Relaxed structures from a DFT study of Zn on Hf's site near the interface of amorphous HfO2 on amorphous InGaZn4O7

They can include metastable forms and reference structures, such as a clean host or a free molecule. Learned potentials proposed many of the starting structures, and made any amorphous part.

A periodic cell (Ga11Hf39In11O157Zn45, charge -2), relaxed in r2SCAN:
263
Lattice="11 0 0 0 11 0 0 0 26.5684" pbc="T T T"
O 4.372 8.604 0.191
O 10.957 7.102 0.547
O 2.929 6.484 0.703
In 1.434 2.485 0.827
O 9.72 9.479 0.843
O 6.775 8.947 0.915
Zn 0.179 10.743 1.047
Zn 7.34 7.081 1.107
O 6.17 5.522 1.332
Zn 5.91 1.758 1.396
O 1.276 4.45 1.472
Zn 2.84 8.35 1.49
O 5.149 10.955 1.526
O 1.834 9.929 1.635
In 7.999 10.489 1.572
O 10.85 1.546 2.027
Zn 4.43 6.022 1.98
Zn 3.32 0.053 2.174
Zn 10.167 7.916 2.154
O 7.807 1.414 2.323
O 2.612 1.855 2.47
Zn 5.536 9.13 2.495
O 5.412 3.191 2.578
O 8.899 4.104 2.679
Zn 6.92 4.335 2.701
Ga 9.301 2.34 2.783
O 8.432 7.247 2.773
O 4.249 7.792 2.915
Zn 1.484 5.167 3.203
O 3.463 5.406 3.621
O 0.13 6.508 3.633
O 7.05 9.947 3.574
Zn 0.989 1.833 3.712
In 3.742 3.197 3.729
O 10.254 9.181 3.891
O 3.998 10.603 4.029
In 9.044 5.709 4.108
Zn 5.807 0.238 4.381
O 1.725 3.522 4.443
O 9.972 1.877 4.526
Zn 8.222 8.707 4.466
O 7.093 4.872 4.621
Ga 3.625 7.035 4.631
O 2.197 8.36 4.602
Ga 0.403 7.964 4.741
Zn 10.151 10.935 4.743
O 5.039 2.064 5.038
O 1.265 0.296 5.111
Ga 2.75 10.043 5.181
Zn 6.383 3.354 5.49
O 8.264 7.199 5.655
O 5.056 7.378 5.742
O 10.053 4.974 5.84
Zn 1.059 4.717 5.906
Zn 9.579 3.083 6.113
Zn 6.532 6.137 6.096
O 8.915 10.361 6.12
O 2.409 6.115 6.255
O 6.042 10.853 6.38
O 0.07 7.921 6.541
Ga 1.173 1.387 6.643
O 7.792 2.424 6.73
Zn 4.695 1.298 6.774
Zn 5.389 8.992 6.766
O 0.488 3.051 6.929
O 5.35 4.507 6.871
O 3.346 9.508 6.883
Ga 7.727 0.498 6.954
In 9.455 6.603 7.314
O 2.852 1.14 7.366
Zn 10.298 9.591 7.407
Zn 3.732 5.337 7.494
Zn 2.021 7.708 7.508
O 10.979 0.452 7.692
O 7.612 5.564 7.955
In 6.579 3.685 8.431
O 6.364 8.387 8.38
O 5.234 2.039 8.497
Ga 2.68 10.497 8.458
O 1.336 9.212 8.622
Zn 0.671 3.917 8.731
O 10.636 5.547 8.696
O 7.711 0.304 8.765
O 9.414 8.423 8.773
O 2.628 4.2 8.858
O 3.485 6.973 8.862
Zn 3.317 2.402 9.208
Ga 0.222 0.992 9.448
Zn 4.658 8.419 9.506
In 6.731 6.522 9.598
O 4.182 10.297 9.591
Zn 5.734 0.58 9.652
O 2.035 0.834 9.788
O 10.776 2.672 9.916
In 7.765 9.404 9.861
O 5.348 4.943 9.987
In 0.001 8.978 10.294
O 7.375 3.155 10.406
Ga 10.282 5.93 10.434
O 10.098 10.934 10.393
Zn 8.292 1.384 10.477
In 3.284 5.546 10.451
O 8.432 6.17 10.847
O 0.598 7.089 10.945
O 6.095 8.064 10.899
O 4.048 2.165 11.021
O 6.914 0.037 11.099
Zn 5.565 3.397 11.357
In 3.226 0.049 11.564
Zn 8.411 4.317 11.647
O 9.026 8.951 11.584
O 1.609 9.711 11.585
O 10.403 4.606 11.736
Zn 10.857 2.702 11.893
O 2.292 4.636 12.078
O 3.76 6.927 12.098
Zn 2.103 7.979 12.102
O 9.143 1.667 12.298
Zn 9.636 10.712 12.327
Zn 2.77 2.74 12.507
Zn 8.279 7.425 12.506
O 4.69 9.845 12.531
Ga 5.159 8.051 12.636
Zn 6.351 10.879 12.93
O 5.143 4.117 13.112
Zn 0.446 5.624 13.069
O 1.008 1.993 13.266
O 3.76 1.115 13.41
O 6.561 7.087 13.423
O 8.184 4.173 13.566
Zn 3.498 5.3 13.569
O 6.554 1.718 13.708
O 1.338 7.257 13.692
O 9.593 6.708 13.762
Ga 8.294 2.346 13.851
Zn 6.478 5.111 14.021
O 10.209 10.165 14.093
Zn 10.662 8.262 14.224
O 7.049 9.71 14.336
O 3.068 3.388 14.491
Zn 0.839 0.236 14.613
O 2.214 9.902 14.589
Zn 4.093 10.406 14.566
Hf 4.862 2.335 14.683
O 10.944 4.525 14.721
O 4.552 8.344 14.678
Hf 1.222 3.078 15.142
O 9.289 1.531 15.152
Hf 2.46 8.034 15.333
Hf 9.274 5.489 15.41
O 3.123 6.047 15.353
Hf 6.505 7.904 15.496
Hf 8.586 10.443 15.457
O 7.256 5.949 15.634
O 8.563 8.29 15.869
O 4.729 0.763 15.989
O 5.272 3.902 15.959
O 0.532 8.136 16.022
O 0.812 1.476 16.163
O 8.334 3.862 16.241
O 7.385 0.749 16.459
O 1.98 3.742 16.923
Hf 3.586 4.957 17.002
O 5.338 6.556 16.985
O 6.008 9.138 17.034
Hf 8.871 2.146 17.19
O 9.806 6.182 17.205
O 2.973 8.769 17.174
O 9.473 10.194 17.183
Hf 6.692 4.68 17.413
Hf 10.1 8.22 17.393
Hf 5.842 0.153 17.645
Zn 2.089 10.306 17.943
O 10.31 3.66 18.049
Hf 4.528 7.927 18.188
O 7.335 2.873 18.311
O 2.478 1.051 18.362
O 10.238 1.211 18.411
Hf 1.043 2.343 18.379
O 3.084 6.293 18.441
O 4.923 4.238 18.461
O 0.419 9.42 18.595
O 7.683 5.815 18.785
O 4.682 9.91 18.903
O 7.5 0.249 18.951
O 8.893 8.523 19.065
O 5.187 1.499 19.229
Hf 9.615 5.162 19.198
O 2.281 3.777 19.438
O 0.354 6.833 19.428
Hf 9.395 10.613 19.39
O 5.632 7.434 19.851
Hf 4.176 3.188 20.035
Hf 1.865 5.629 20.184
Hf 7.222 1.958 20.296
Hf 7.671 7.644 20.347
O 8.657 3.623 20.388
Hf 0.992 8.674 20.377
O 0.662 1.965 20.488
O 2.371 10.254 20.457
Hf 4.357 10.945 20.545
O 8.983 1.073 20.808
O 10.942 4.665 20.775
O 2.692 7.567 20.793
O 8.957 6.348 21.019
O 10.838 10.279 21.005
O 5.889 3.377 21.103
O 3.372 1.61 21.218
O 3.663 5.062 21.231
O 8.285 9.48 21.328
O 6.171 0.465 21.414
Hf 10.045 2.682 21.492
Hf 4.67 7.298 21.68
Hf 1.575 0.667 21.754
O 4.687 9.404 21.869
O 10.919 7.937 22.094
O 6.67 7.93 22.205
O 1.413 5.879 22.368
Hf 10.224 5.82 22.504
O 7.833 2.452 22.682
O 5.764 5.827 22.699
Hf 6.565 9.991 22.709
Hf 9.827 9.831 22.781
O 10.853 1.1 22.911
O 1.683 9.684 22.942
O 1.791 3.275 22.985
Hf 6.554 3.998 22.962
O 10.313 3.846 23.189
Hf 3.027 4.683 23.176
O 3.587 7.211 23.4
Hf 1.557 7.695 23.42
O 8.296 5.419 23.498
O 4.652 3.43 23.645
O 8.256 10.821 23.592
O 2.335 0.979 23.751
O 8.816 8.21 23.788
Hf 7.096 7.021 24.112
O 5.706 0.545 24.241
Hf 0.555 2.435 24.433
O 10.993 6.68 24.495
O 6.014 8.832 24.539
Hf 7.759 1.468 24.645
O 10.789 9.623 24.673
Hf 4.042 1.838 24.839
Zn 9.143 4.077 24.9
O 2.517 5.609 24.931
Hf 1.816 10.406 24.933
O 7.172 3.524 24.99
O 9.551 2.041 25.098
O 5.587 6.089 25.307
O 2.157 8.396 25.255
Hf 3.907 7.152 25.507
O 2.386 2.848 25.589
Hf 9.857 8.066 25.611
O 10.992 4.063 25.737
O 3.633 10.976 25.747
O 8.196 6.972 25.928
O 0.813 0.819 26.047
Hf 5.539 10.155 26.062
O 7.249 0.385 26.339
Zn 5.887 4.359 26.267
O 5.073 2.571 26.379
Hf 1.085 5.617 26.396

A periodic cell (Ga11Hf39In11O157Zn45, charge -2), relaxed in r2SCAN:
263
Lattice="11 0 0 0 11 0 0 0 26.5684" pbc="T T T"
O 4.371 8.64 0.161
O 10.945 7.126 0.532
O 2.938 6.508 0.68
In 1.437 2.51 0.848
O 9.713 9.5 0.846
O 6.768 8.967 0.897
Zn 0.162 10.771 1.049
Zn 7.337 7.103 1.093
O 6.168 5.541 1.319
Zn 5.897 1.792 1.408
O 1.282 4.482 1.471
Zn 2.846 8.373 1.471
O 5.157 10.981 1.515
O 1.842 9.959 1.571
In 7.985 10.507 1.567
O 10.845 1.567 2.033
Zn 4.42 6.026 1.965
Zn 3.323 0.069 2.159
Zn 10.147 7.923 2.151
O 7.794 1.432 2.311
O 2.61 1.864 2.482
Zn 5.536 9.14 2.48
O 5.394 3.224 2.584
O 8.887 4.114 2.687
Zn 6.909 4.36 2.703
Ga 9.289 2.35 2.789
O 8.416 7.248 2.769
O 4.246 7.802 2.893
Zn 1.469 5.172 3.217
O 3.452 5.417 3.612
O 0.108 6.502 3.631
O 7.047 9.949 3.567
Zn 0.98 1.835 3.723
In 3.733 3.209 3.745
O 10.253 9.174 3.889
O 3.987 10.589 4.01
In 9.027 5.715 4.119
Zn 5.793 0.228 4.377
O 1.712 3.528 4.444
O 9.957 1.867 4.526
Zn 8.21 8.715 4.491
O 7.075 4.867 4.632
Ga 3.63 7.04 4.613
O 2.19 8.345 4.59
Ga 0.394 7.951 4.741
Zn 10.144 10.927 4.739
O 5.025 2.053 5.037
O 1.26 0.286 5.099
Ga 2.745 10.03 5.172
Zn 6.37 3.344 5.498
O 8.255 7.189 5.665
O 5.054 7.37 5.729
O 10.036 4.956 5.847
Zn 1.04 4.7 5.925
Zn 9.56 3.065 6.119
Zn 6.516 6.121 6.118
O 8.891 10.338 6.1
O 2.392 6.087 6.273
O 6.024 10.833 6.369
O 0.06 7.893 6.537
Ga 1.163 1.357 6.646
O 7.774 2.4 6.729
Zn 4.68 1.278 6.771
Zn 5.379 8.974 6.774
Ga 7.707 0.475 6.947
O 0.47 3.017 6.926
O 5.326 4.48 6.886
O 3.341 9.495 6.871
In 9.444 6.568 7.33
O 2.841 1.117 7.369
Zn 10.269 9.552 7.389
Zn 3.701 5.295 7.524
Zn 2.005 7.667 7.513
O 10.978 0.391 7.675
O 7.59 5.527 7.963
In 6.553 3.646 8.445
O 6.354 8.345 8.378
O 5.218 1.999 8.5
Ga 2.675 10.463 8.453
O 1.346 9.165 8.632
Zn 0.637 3.854 8.744
O 10.621 5.498 8.713
O 9.406 8.376 8.748
O 7.692 0.262 8.754
O 2.594 4.16 8.897
O 3.472 6.927 8.868
Zn 3.304 2.366 9.225
Ga 0.206 0.908 9.442
Zn 4.65 8.365 9.506
In 6.727 6.456 9.629
O 4.175 10.249 9.591
Zn 5.725 0.549 9.67
O 2.02 0.789 9.79
In 7.748 9.349 9.834
O 10.689 2.582 9.87
O 5.317 4.894 10.025
In 0 8.902 10.285
O 7.351 3.099 10.417
O 10.065 10.854 10.371
Zn 8.286 1.339 10.468
In 3.235 5.545 10.487
Ga 10.299 5.865 10.466
O 8.44 6.08 10.861
O 6.06 7.981 10.895
O 4.069 2.08 11.021
O 0.618 7.029 10.954
O 6.923 10.978 11.097
Zn 5.54 3.36 11.384
O 8.999 8.839 11.541
O 1.557 9.682 11.603
In 3.247 10.949 11.558
Zn 8.416 4.23 11.655
O 10.414 4.5 11.73
Zn 10.803 2.58 11.844
O 2.288 4.541 12.088
O 3.702 6.886 12.15
O 9.104 1.571 12.34
Zn 2.037 7.979 12.275
Zn 9.524 10.603 12.289
Zn 2.753 2.638 12.46
Zn 8.312 7.328 12.52
O 4.739 9.767 12.524
Ga 5.153 7.961 12.651
Zn 6.37 10.837 12.941
O 1.017 1.759 13.085
Zn 0.493 5.379 13.127
O 5.111 4.041 13.175
O 3.765 1 13.409
O 6.589 7.019 13.413
O 8.176 4.088 13.569
Zn 3.433 5.171 13.629
O 6.555 1.673 13.755
O 9.562 6.54 13.814
O 1.288 7.03 13.765
Ga 8.312 2.273 13.932
Zn 6.492 5.075 13.989
O 10.195 10.008 14.006
Zn 0.993 10.881 14.085
O 2.345 9.534 14.229
Zn 10.616 8.084 14.294
O 7.097 9.667 14.328
O 2.929 3.212 14.461
Zn 4.135 10.276 14.552
Hf 4.813 2.276 14.677
O 10.914 4.192 14.7
O 4.612 8.21 14.686
Hf 1.141 2.618 15.103
O 9.442 1.541 15.222
Hf 2.501 7.876 15.348
Hf 9.306 5.262 15.401
O 3.104 5.89 15.425
Hf 8.657 10.399 15.433
Hf 6.553 7.852 15.505
O 7.287 5.883 15.619
O 1.201 0.776 15.833
O 8.61 8.286 15.873
O 4.69 0.683 15.977
O 5.113 3.817 16.025
O 0.576 8.184 16.035
O 8.211 3.74 16.223
O 7.374 0.733 16.35
O 1.831 3.455 16.844
O 5.41 6.606 16.994
O 6.027 9.154 17.002
Hf 3.401 4.756 17.082
O 9.83 6.133 17.142
O 3 8.889 17.051
O 9.467 10.187 17.187
Hf 8.754 2.067 17.271
Zn 1.803 10.534 17.341
Hf 6.619 4.728 17.38
Hf 10.13 8.177 17.406
Hf 5.841 0.141 17.589
O 10.227 3.638 18.055
Hf 4.492 7.969 18.126
O 3.011 6.332 18.322
O 2.307 1.032 18.412
O 10.292 1.201 18.361
O 7.276 2.953 18.355
O 4.88 4.309 18.481
O 0.417 9.492 18.548
Hf 0.99 2.401 18.569
O 7.582 0.413 18.826
O 7.67 5.847 18.755
O 4.733 9.925 18.897
O 8.872 8.554 19.031
O 5.155 1.537 19.194
Hf 9.577 5.171 19.172
O 2.326 3.909 19.29
O 0.334 6.917 19.34
Hf 9.419 10.62 19.365
O 5.604 7.458 19.811
Hf 4.185 3.246 20.056
Hf 1.848 5.733 20.129
Hf 7.212 2.009 20.284
Hf 7.648 7.668 20.3
Hf 1.032 8.792 20.303
O 8.636 3.682 20.411
O 2.389 10.312 20.548
Hf 4.332 10.997 20.492
O 0.654 2.078 20.586
O 10.946 4.735 20.735
O 2.718 7.619 20.682
O 8.987 1.121 20.767
O 8.95 6.398 20.989
O 10.852 10.351 20.986
O 5.887 3.424 21.105
O 3.359 1.686 21.208
O 3.628 5.09 21.196
O 8.289 9.532 21.283
O 6.171 0.504 21.36
Hf 9.98 2.726 21.548
Hf 4.667 7.371 21.643
Hf 1.584 0.722 21.805
O 4.693 9.457 21.839
O 10.937 8.01 22.048
O 6.673 7.977 22.165
O 1.411 5.958 22.328
Hf 10.226 5.889 22.467
O 7.85 2.506 22.665
O 5.741 5.878 22.667
Hf 6.568 10.039 22.665
Hf 9.832 9.875 22.761
O 10.838 1.141 22.936
O 1.787 3.334 23.016
Hf 6.555 4.061 22.958
O 1.67 9.755 22.982
Hf 3.021 4.749 23.15
O 10.31 3.925 23.191
O 3.563 7.271 23.365
Hf 1.534 7.757 23.415
O 8.273 5.468 23.468
O 4.644 3.495 23.644
O 8.253 10.871 23.559
O 2.329 1.036 23.776
O 8.817 8.251 23.757
Hf 7.089 7.074 24.083
O 5.705 0.608 24.219
Hf 0.551 2.486 24.456
O 10.978 6.728 24.465
O 6.013 8.885 24.502
Hf 7.753 1.502 24.638
O 10.771 9.665 24.672
Hf 4.043 1.898 24.839
Zn 9.135 4.134 24.888
O 2.5 5.662 24.906
O 7.169 3.566 24.97
Hf 1.812 10.448 24.964
O 9.539 2.098 25.094
O 5.582 6.132 25.279
O 2.142 8.433 25.259
Hf 3.898 7.192 25.478
O 2.385 2.893 25.617
Hf 9.849 8.102 25.597
O 3.641 0.027 25.743
O 10.981 4.112 25.737
O 8.183 7.013 25.902
Hf 5.54 10.192 26.041
O 0.796 0.867 26.055
Zn 5.891 4.402 26.25
O 7.262 0.398 26.315
O 5.088 2.608 26.378
Hf 1.089 5.649 26.397

A periodic cell (Ga11Hf39In11O157Zn45, charge -1, net moment 1 μB), relaxed in r2SCAN:
263
Lattice="11 0 0 0 11 0 0 0 26.5684" pbc="T T T"
O 4.38 8.652 0.17
O 10.956 7.141 0.52
O 2.949 6.524 0.688
O 9.731 9.513 0.817
In 1.456 2.511 0.851
O 6.779 8.978 0.9
Zn 0.189 10.774 1.047
Zn 7.355 7.114 1.093
O 6.185 5.553 1.312
Zn 5.908 1.806 1.422
O 1.302 4.484 1.478
Zn 2.867 8.381 1.5
O 5.172 10.995 1.513
O 1.859 9.965 1.586
In 8.005 10.514 1.563
O 10.862 1.571 2.022
Zn 4.437 6.028 1.972
Zn 10.162 7.931 2.147
Zn 3.34 0.074 2.17
O 7.81 1.444 2.291
O 2.627 1.869 2.482
Zn 5.556 9.145 2.493
O 5.398 3.247 2.576
O 8.901 4.122 2.68
Zn 6.923 4.37 2.701
Ga 9.304 2.358 2.779
O 8.432 7.256 2.766
O 4.27 7.802 2.901
Zn 1.481 5.172 3.229
O 3.464 5.42 3.614
O 0.118 6.503 3.627
O 7.069 9.96 3.565
Zn 0.993 1.836 3.722
In 3.745 3.215 3.75
O 10.269 9.175 3.882
O 4.007 10.58 4.01
In 9.041 5.719 4.119
Zn 5.809 0.228 4.381
O 1.725 3.527 4.448
O 9.968 1.867 4.515
Zn 8.225 8.716 4.491
O 7.09 4.868 4.631
Ga 3.644 7.038 4.62
O 2.204 8.34 4.585
Ga 0.407 7.95 4.739
Zn 10.157 10.928 4.73
O 5.04 2.051 5.032
O 1.277 0.286 5.094
Ga 2.757 10.025 5.166
Zn 6.384 3.345 5.495
O 8.269 7.188 5.666
O 5.064 7.366 5.739
O 10.048 4.953 5.849
Zn 1.05 4.692 5.93
Zn 9.569 3.062 6.111
Zn 6.529 6.119 6.119
O 8.902 10.339 6.092
O 2.401 6.079 6.277
O 6.033 10.83 6.372
O 0.073 7.891 6.537
Ga 1.177 1.35 6.644
O 7.785 2.398 6.728
Zn 4.687 1.28 6.766
Zn 5.389 8.972 6.774
Ga 7.717 0.475 6.939
O 0.473 3.005 6.926
O 5.336 4.472 6.888
O 3.348 9.494 6.868
In 9.456 6.557 7.332
O 2.851 1.117 7.38
Zn 10.265 9.541 7.377
Zn 3.711 5.284 7.525
Zn 2.008 7.65 7.517
O 0.007 0.362 7.672
O 7.598 5.519 7.968
In 6.563 3.635 8.443
O 6.362 8.338 8.384
Ga 2.682 10.45 8.447
O 5.228 1.989 8.501
O 7.704 0.254 8.747
Zn 0.641 3.843 8.742
O 10.629 5.49 8.727
O 9.419 8.363 8.745
O 1.376 9.136 8.66
O 2.598 4.145 8.902
O 3.479 6.906 8.874
Zn 3.31 2.351 9.219
Ga 0.211 0.888 9.437
Zn 4.651 8.348 9.498
Zn 5.733 0.525 9.648
In 6.729 6.438 9.632
O 4.18 10.233 9.592
O 2.023 0.764 9.798
In 7.759 9.333 9.818
O 10.696 2.563 9.866
O 5.32 4.877 10.037
In 0.008 8.884 10.284
Zn 8.283 1.326 10.447
O 7.353 3.087 10.423
O 10.066 10.83 10.36
In 3.237 5.522 10.489
Ga 10.302 5.848 10.48
O 8.441 6.062 10.873
O 6.045 7.953 10.898
O 4.063 2.067 11.023
O 0.613 7.018 10.983
O 6.922 10.954 11.085
Zn 5.539 3.34 11.383
O 8.987 8.815 11.536
In 3.245 10.93 11.541
Zn 8.416 4.215 11.659
O 10.414 4.479 11.747
O 1.529 9.683 11.66
Zn 10.805 2.558 11.831
O 2.28 4.519 12.1
O 3.685 6.855 12.169
O 9.104 1.55 12.32
Zn 2.027 7.959 12.288
Zn 9.507 10.58 12.264
Zn 2.755 2.619 12.453
Zn 8.307 7.307 12.524
O 4.714 9.733 12.532
Ga 5.146 7.929 12.636
Zn 6.346 10.81 12.914
O 1.008 1.732 13.092
Zn 0.513 5.341 13.133
O 5.109 4.016 13.188
O 3.755 0.976 13.409
O 6.578 6.996 13.422
O 8.185 4.066 13.585
Zn 3.436 5.151 13.635
O 6.54 1.646 13.734
O 9.555 6.521 13.83
O 1.281 7.001 13.79
Ga 8.296 2.243 13.894
Zn 6.495 5.052 13.989
O 10.171 9.982 13.99
Zn 0.989 10.834 14.012
Zn 10.621 8.066 14.282
O 2.337 9.502 14.26
O 7.044 9.643 14.321
O 2.924 3.184 14.466
Zn 4.122 10.249 14.543
Hf 4.808 2.252 14.675
O 10.947 4.164 14.747
O 4.581 8.162 14.699
Hf 1.148 2.561 15.089
O 9.397 1.5 15.199
Hf 9.314 5.234 15.405
O 3.079 5.836 15.448
Hf 2.497 7.833 15.358
Hf 8.618 10.374 15.385
Hf 6.515 7.817 15.505
O 7.287 5.854 15.628
O 1.176 0.709 15.817
O 8.576 8.285 15.863
O 4.642 0.663 15.988
O 5.115 3.782 16.045
O 0.557 8.232 16.043
O 7.308 0.716 16.311
O 8.254 3.719 16.269
O 1.906 3.29 16.883
O 5.397 6.583 16.999
O 5.991 9.134 16.996
Hf 3.415 4.709 17.097
O 9.818 6.146 17.14
O 2.969 8.837 17.078
Hf 8.672 1.965 17.232
O 9.415 10.232 17.16
Zn 1.642 10.381 17.221
Hf 6.633 4.721 17.392
Hf 10.06 8.188 17.366
Hf 5.801 0.117 17.582
O 10.356 3.728 18.124
Hf 4.478 7.946 18.14
O 10.26 1.238 18.337
O 3.007 6.296 18.333
O 2.256 0.877 18.374
O 7.278 2.947 18.358
O 4.893 4.309 18.501
O 0.334 9.498 18.545
Hf 0.881 2.495 18.588
O 7.574 0.434 18.791
O 7.667 5.851 18.762
O 4.731 9.911 18.91
O 8.829 8.56 19
O 5.121 1.54 19.178
Hf 9.579 5.229 19.213
O 2.326 3.896 19.301
O 0.334 6.929 19.373
Hf 9.402 10.614 19.364
O 5.603 7.457 19.819
Hf 4.2 3.278 20.091
Hf 1.858 5.741 20.138
Hf 7.223 2.026 20.272
Hf 7.636 7.689 20.312
Hf 1.017 8.792 20.29
O 8.647 3.704 20.398
O 2.354 10.405 20.4
Hf 4.347 0.012 20.49
O 0.646 2.085 20.563
O 8.992 1.135 20.746
O 2.724 7.657 20.659
O 10.951 4.749 20.765
O 8.956 6.428 20.997
O 10.853 10.367 20.975
O 5.908 3.433 21.114
O 3.351 1.7 21.19
O 3.637 5.114 21.199
O 8.296 9.55 21.249
O 6.18 0.524 21.345
Hf 9.964 2.748 21.567
Hf 4.67 7.394 21.653
Hf 1.583 0.736 21.805
O 4.667 9.49 21.847
O 10.944 8.036 22.034
O 6.663 8.025 22.17
O 1.425 5.989 22.329
Hf 10.236 5.91 22.487
O 5.771 5.901 22.646
O 7.888 2.536 22.655
Hf 9.821 9.885 22.741
Hf 6.546 10.081 22.689
O 10.849 1.166 22.924
O 1.739 9.78 22.909
O 1.794 3.362 23.013
Hf 6.579 4.086 22.965
O 10.317 3.945 23.204
Hf 3.029 4.777 23.165
O 3.564 7.261 23.36
Hf 1.538 7.792 23.405
O 8.284 5.489 23.472
O 8.257 10.893 23.542
O 4.657 3.521 23.641
O 8.821 8.274 23.746
O 2.346 1.062 23.756
Hf 7.095 7.099 24.083
O 5.72 0.621 24.196
O 10.986 6.748 24.449
Hf 0.568 2.505 24.459
O 6.011 8.902 24.506
Hf 7.771 1.515 24.649
O 10.826 9.647 24.608
Hf 4.064 1.921 24.839
Zn 9.151 4.149 24.902
O 2.509 5.669 24.924
Hf 1.843 10.474 24.936
O 7.189 3.578 24.967
O 9.559 2.103 25.092
O 2.175 8.463 25.234
O 5.591 6.144 25.265
Hf 3.904 7.205 25.487
O 2.402 2.899 25.617
Hf 9.864 8.122 25.59
O 3.659 0.045 25.728
O 10.996 4.122 25.741
O 8.197 7.037 25.893
O 0.817 0.865 26.037
Hf 5.549 10.2 26.057
O 7.283 0.394 26.3
Zn 5.909 4.418 26.252
O 5.12 2.613 26.369
Hf 1.105 5.654 26.417
